crystal; system; functional; remark; result
Q³ α-cristobalite SiO2(101) surface (4.9 SiOH nm⁻²); band of the antisymmetric deformation of CH3 bonded to O (6 modes per cell) at the reacting site before the step O-Hf(OMe)3* + H2O → O-Hf(OH)(OMe)2* + MeOH (earlier: Hf(OMe)4 monomer binds at O-H and loses OMe as MeOH), in-plane cell area of 1.6 nm²; GGA-PBEsol; "not checked against measurements; rough, from few k-points"; in-plane infrared intensity I_x + I_y per cell 20 km/mol
clean, 2×1-reconstructed (001) face of silicon; band of the umbrella of CH3 bonded to Ge (one mode per cell) at the reacting site after the step GeH3CH3(g) → GeH2CH3* + H* (at the two atoms of one dimer (bare Si and bare Si)), in-plane cell area of 2.4 nm²; rev-vdW-DF2; "not checked against measurements; the product may have lower forms"; I_IR per cell (E ⊥ surface) 0.1 km/mol
β-Si3N4(0001) with 6.0 NH2 and 6.0 NH per nm²; "band of the rock of NH2 bonded to Si (mixed with the motion of the slab's own bonds; 7 modes per cell) at the reacting site before the step N-H* + HfI4 → N-HfI3* + HI, 1.5 nm² cell"; GGA-PBEsol; not checked against measurements; I_IR per cell (E ⊥ surface) 6.1 km/mol
amorphous InGaZnO4 with 6.9 OH per nm²; "band of the Ga-O stretch of O bonded to Ga and Si (mixed with the Si-O stretch of O bonded to Ga and Si; one mode per cell) at the reacting site before the step O-SiH3* + H2O → O-SiH2(OH)* + H2 (earlier: SiH3(NiPr2) binds at O-H and loses NiPr2 as HNiPr2), 1.2 nm² cell"; GGA-PBEsol; "not checked against measurements; one small patch, and a learned potential made the glass"; I_IR per cell (E ⊥ surface) 5.4 km/mol
aminated monoclinic HfO2(001) with 3.8 bridging NH2 and 3.8 bridging OH per square nanometre; band of the scissor of NH2 bonded to two Hf (one mode per cell) at the reacting site before the step N-H* + SiMe3(NMe2) → N-SiMe3* + HNMe2, in-plane cell area of 1.1 nm²; rev-vdW-DF2; not checked against measurements; I_IR per cell (E ⊥ surface) 22 km/mol